Calculated properties

Compound & Symmetry & Case & Method & Remark & Result \\
\hline
entrance-channel complex of the protolysis ScBr₃(g) + (CH₃)₂NNH₂(g) → Sc(CH₃N(CH₃)NH)Br₂(g) + HBr(g) & - & S = 0 & ωB97X-D3(BJ) & - & length of the Sc–Br bond that is cleaved in the reaction 2.48 Å; Mayer bond index of the Sc-Br bond that the reaction cleaves 0.94; length of the H–N bond that is cleaved in the reaction 1.02 Å; Mayer bond index of the H-N bond that the reaction cleaves 0.94; Sc–N distance (bond formed in the reaction) 2.21 Å; Mayer bond order of the new Sc–N bond made by the reaction 0.68 \\
α-Ga2O3 & R-3c & Cu on Ga's site, neutral, 2 unpaired electrons, 1e20 defects/cm³, 300 K, relaxation-time approximation & HSE06 (partly with r2SCAN force constants) + T-matrix and Boltzmann transport & the same calculation in r2SCAN missed its lab check; leaves out scattering by the defect's spin or reorientation & upper cutoff frequency for 50% of the cumulative phonon thermal conductivity 2.6 THz; mean free path below which phonons carry 50% of the heat 60 nm \\
near-interface Ge vacancy, HfO₂/SiO₂ on (001) Si₀.₇₅Ge₀.₂₅ strained to the Si lattice & - & depth 1.7 Å in Si₀.₇₅Ge₀.₂₅ from interface 4, the lower (001) Si₀.₇₅Ge₀.₂₅ face in contact with SiO₂, bonded to 4 Si & HSE06 hybrid DFT & one site in one model; one charge is only metastable; the defect moves or rebonds away from this site; includes a wider rearrangement of the stack; this method missed its lab check & Fermi level position above the Si₀.₇₅Ge₀.₂₅ VBM where the stable charge state changes between +1 and 0 -1.05 eV; depth of the (+1/0) level below the Si₀.₇₅Ge₀.₂₅ conduction band minimum 1.96 eV; thermodynamic charge-state transition energy (+1/0) measured from the valence band top of amorphous HfO₂ 2.45 eV; (+1/0) charge transition level below the CBM of amorphous HfO₂ 3.10 eV; thermodynamic charge-state transition energy (+1/0) measured from the valence band top of amorphous SiO₂ 3.02 eV; (+1/0) charge transition level below the CBM of amorphous SiO₂ 4.45 eV \\
sapphire (Al₂O₃) & - & Al-site Rh, charge +1, spin 1/2, about C1 symmetry, nucleus: O with 3 Al at 1.86 to 2.00 Å and 1 Rh at 1.95 Å, 1.95 Å from the atom with the most spin & r2SCAN on HSE06 geometries & - & ¹⁷O NQCC -4.74 MHz; Voronoi spin population of the atom 0.055 electrons \\
gaseous Hf(OEt)3 & - & name: triethoxohafnium & binary-encounter-Bethe (BEB) theory on G0W0 levels//ωB97X-D3(BJ) & not checked against measurements & 8 eV total electron ionisation (EI) cross-section 0.512 Å²; 10 eV total electron ionisation (EI) cross-section 0.985 Å²; 12 eV total electron ionisation (EI) cross-section 2.18 Å²; 15 eV total electron ionisation (EI) cross-section 4.89 Å²; 20 eV total electron ionisation (EI) cross-section 10.9 Å²; 30 eV total electron ionisation (EI) cross-section 19.6 Å² \\
hydroxylated monoclinic ZrO₂(-111) surface (4.5 bridging OH/nm²) & - & C atom (bonded to H, 2 C and Ru; one of 4 alike) of intact adsorbed tricarbonyl(1,3-cyclohexadiene)ruthenium, surface coverage 0.75 nm⁻² & HSE06 ΔSCF on r2SCAN+rVV10 geometries & not checked against measurements & core-level C 1s binding-energy shift (relative to C bonded to H, 2 C and Ru in gaseous Ru(chd)(CO)3, a mean over 4 such atoms) -0.84 eV \\
α-cristobalite SiO₂(101) slab bearing 4.9 single silanols (≡Si-OH) per square nanometer of surface & - & band of the O-H stretch of weakly hydrogen-bonded OH bonded to Si (the highest in wavenumber of 3 such; one mode per cell) at the reacting site after the step Hf-O-H* + HfCl4 → Hf-O-HfCl3* + HCl (earlier: HfCl4 binds at O-H and loses Cl as HCl, then H2O replaces the grafted group's Cl with OH, releasing HCl (three times)), 1.6 nm² surface cell & DFT (PBEsol) & not checked against measurements; the product may have lower forms; rough, from few k-points & integrated IR absorption intensity per cell, summed over both in-plane polarisations 250 km/mol \\
amorphous HfO₂ with 6.7 OH groups/nm² & - & Cl atom (bonded to Sn; accepting an H bond from O; one of 3 alike) of intact adsorbed SnCl4, surface coverage 0.84 nm⁻² & r2SCAN ΔSCF on r2SCAN+rVV10 geometries & not checked against measurements; one small patch, and a learned potential made the glass & Cl 2p3/2 BE shift (reference: Cl attached to Sn in SnCl₄ vapor) -3.11 eV; Cl 2p3/2 binding-energy shift excluding final-state relaxation, relative to Cl bound to Sn in gaseous SnCl₄ -2.02 eV; screening contribution to the Cl 2p3/2 binding energy shift with respect to Cl bound to Sn in gaseous SnCl₄ -1.09 eV \\
dissociation of adsorbed N₂H₄ into adsorbed NH₂NH and H on F-precovered Ir(211) (12.8 F atoms per nm²) & - & supercell area of 1.09 nm² & harmonic transition-state theory on rev-vdW-DF2 & this method missed its lab check on clean surfaces' barriers & lg(k_rev/s⁻¹) at 300 °C, site-normalised, unit coverages 6.1 \\
PtAl₂ & Fm-3m & V_Al–O complex, O coordinated by 3 Al, one Pt displaced from its lattice site onto the Al sublattice & PBEsol on rescaled r2SCAN geometries & not checked against measurements; the lowest interstitial has a host atom off its site, which may take a high barrier to reach; in the undisturbed crystal it would dissolve less, bind to vacancies more strongly and perhaps move faster & E_b of interstitial O to the vacancy (no ZPE, E_b > 0 for attraction) 0.38 eV; O–vacancy binding energy (relative to interstitial O, positive for attraction, with r2SCAN ZPE correction) 0.38 eV \\
Ge(111) with a monolayer of H (one on each outermost Ge atom) & - & etch step (*Ge)GeCl3 + HF(g) + H2O(g) → *GeH + GeCl3F(g) + H2O(g) (HF breaking the last Ge-Ge back bond, with H2O as the proton's relay), cell area 1.25 nm² & HSE06-D3(BJ)//r2SCAN+rVV10 with a ωB97M-V cluster correction & r2SCAN+rVV10 missed its lab check on barriers & ΔE‡ relative to the adsorbed reactants 2.73 eV; E_TS (relative to separated reactants) 2.00 eV; E_a,rev (from adsorbed products) 1.95 eV \\
one Rh atom filling a single Si vacancy in the top atomic layer of the Si-terminated (110) facet of Mo₃Si & - & - & RPBE on rescaled rev-vdW-DF2 geometries & the same calculation in rev-vdW-DF2 missed its lab check on pure metals & substitution energy of Rh for Si relative to bulk Rh and bulk Si 1.48 eV; E_segr from a like site at 3.2 Å depth to this site (negative if exothermic) 0.29 eV \\
Ru_2/InP(110) (clean surface) & - & best structure found, including reacted configurations & rev-vdW-DF2 & the same calculation in r2SCAN+rVV10 missed its lab check; may include a change of the surface itself; an atom lies within the surface; it reacts with the surface, and a lower structure may well be missing & energy gain per atom on clustering of isolated adatoms (positive if clustering is favorable) 0.02 eV \\
diamond cubic Si & - & substitutional Zn dopant neighboring an O interstitial defect, μ_tot(q = -1) = 1 μB, μ_tot(q = -2) = 0 μB & HISS & the pair isn't bound at some charges; one vibration describes it poorly; from an extrapolated curve; such barriers missed their lab check, and real ones can be far lower & classical hole capture barrier at charge -2 from the configuration coordinate diagram 1.77 eV \\
SiClI₃* dissociation to SiI₃* + Cl* on the CoSi₂(110) surface exposing both Co and Si & - & - & optB88-vdW//rev-vdW-DF2 & the same calculation in rev-vdW-DF2 missed its lab check; a lower path, on which other bonds change too, may exist & reaction barrier measured from the adsorbed reactant 0.47 eV; transition-state energy relative to the gas-phase reactant -0.73 eV \\
4H-SiC & - & Si-site Sc neighboring interstitial C, 4H polytype, charge 0, spin 1/2, on the quasi-cubic site of Si, about Cs symmetry, nucleus: C with 3 Si at 1.81 to 1.83 Å and 1 Sc at 2.11 Å, 3.03 Å from the atom with the most spin & r2SCAN on HSE06 geometries & - & Voronoi spin population of the atom 0.037 electrons \\
aqueous cleavage of the Si-Ge bond of Si(OH)2-Ge on an edge of a ten-atom cage cut from silicon and capped with H, as on a (100) face, with Si elsewhere (a cluster model of SiGe) by water & - & neat H₂O, associative path, 3 added explicit H₂O & LC-ωPBE-D3(BJ)/SMD//B3LYP-D4 & this method missed its lab check; the change with temperature is unreliable; ωB97M-V's barriers for Ge and SiGe are far above those from measured etch rates & common logarithm of the transition-state theory (TST) rate per bond per second in pure water at 80 °C 1.5; common logarithm of the transition-state theory (TST) rate per bond per second in pure water at 160 °C 2.0 \\
clean Al(111) single-crystal surface & - & ordered monolayer of the phosphonic acid C8H19O3P (R-PO(OH)2 → RPO3* + H2, R = octyl), 4.84 × 10¹⁴ molecules/cm², 1 per cell & rev-vdW-DF2 & this kind of calculation missed its lab check; the molecules pull a cation off the surface, and may etch it & height of the monolayer's topmost atom above that of the uncoated surface, excluding hydrogen atoms 12.3 Å \\
amorphous phase of In-Ga-Zn-O with 2:1:2 cation stoichiometry & - & In atom (neighbours O at 2.07, 2.10, 2.12 and 2.20 Å; nearest metal In at 3.13 Å; 2.05 Å from the defect) with the most spin in its sphere at an O vacancy with one H 3.6 Å away (charge 0; as H on metal; the missing O was bonded to 1 In, 1 Ga and 1 Zn; the metals nearest to the vacant site are In at 1.9 Å, In at 2.0 Å, In at 2.1 Å, In at 3.3 Å and In at 3.8 Å) & LAK on r2SCAN geometries & not checked against measurements; a learned potential made the glass; the isotropic part lacks core polarization; this form is never the stable one in HSE06 & ¹¹⁵In isotropic hyperfine coupling constant 1855 MHz; principal hyperfine parameter A_ii of ¹¹⁵In (smallest in magnitude) 1797 MHz; A_mid(¹¹⁵In) (hyperfine principal value of intermediate magnitude) 1800 MHz; largest-magnitude principal value of the ¹¹⁵In hyperfine tensor 1968 MHz \\
gas-phase protolysis Mo(CH2CHCH2)Cp(CO)2 + H2O2 → Mo(OOH)Cp(CO)2 + CH3CHCH2 & - & - & r2SCAN-D4//ωB97X-D3(BJ) & the same calculation in ωB97M-V missed its lab check on activation energies; part of the path wasn't followed, so the barrier may be higher & activation enthalpy at 298 K relative to the separated reactants on the singlet surface 59.2 kJ/mol \\
gas-phase protolysis Ru(Me-amd)2(CO)2 + N2H4 → Ru(Me-amd)(NH2NH)(CO)2 + HMe-amd & - & HMe-amd: N,N'-dimethylacetamidine, Me-amd: N,N'-dimethylacetamidinate & transition-state theory with Eckart tunneling on PW6B95-D3(BJ)//ωB97X-D3(BJ) & the same calculation in ωB97M-V missed its lab check on rates; overstated, as the saddle lies below the reactants & log10 k at 100 °C (high-pressure limit, k in cm³ molecule⁻¹ s⁻¹) -15.9; log10 k at 200 °C (high-pressure limit, k in cm³ molecule⁻¹ s⁻¹) -14.7; log10 k at 300 °C (high-pressure limit, k in cm³ molecule⁻¹ s⁻¹) -14.6; log10 k at 400 °C (high-pressure limit, k in cm³ molecule⁻¹ s⁻¹) -14.6 \\
amorphous In₃GaZn₂O₈ capped with amorphous Al₂O₃ & - & Ga atom (bonded to 4 O at 1.83 to 1.87 Å; 2.6 Å from the defect's centre; 6.1 Å into the amorphous In3GaZn2O8 from the interface) at an O vacancy (charge 0; 6.8 Å into the amorphous In3GaZn2O8 from the interface) in a stack & r2SCAN ΔSCF on HSE06 geometries & atoms' shifts narrowly missed their lab check; one small model of the interface; includes a wider rearrangement of the stack; atoms move off their sites & E_B(Ga 2p, with defect) − E_B(Ga 2p, same atom without defect) -0.54 eV \\
HfZrO4 & Pc & F on O's site next to F on O's site, polar orthorhombic phase, Hf and Zr in alternate (001) planes, charge +1, spin 1/2, on the O site with 1 Hf and 2 Zr at a mean 2.11 Å and the O site with 2 Hf and 1 Zr at a mean 2.11 Å, about C1 symmetry, nucleus: Zr with 7 O at 2.06 to 2.26 Å, 3.42 Å from the atom with the most spin & PBEsol on HSE06 geometries & not checked against measurements; this charge is never the stable one & ⁹¹Zr quadrupole coupling constant C_Q -21.7 MHz \\
CH₂CCH* dissociation to CHCCH* + H* on the HfN(100) surface exposing both Hf and N & - & - & harmonic transition-state theory on r2SCAN+rVV10//rev-vdW-DF2 & the same calculation in rev-vdW-DF2 missed its lab check on barriers & log10 of the forward rate constant in s⁻¹ at 200 °C 2.0; log10 of the forward rate constant in s⁻¹ at 300 °C 3.9; log10 of the forward rate constant in s⁻¹ at 400 °C 5.3; lg(k_rev/s⁻¹) at 300 °C, site-normalised, unit coverages 2.1 \\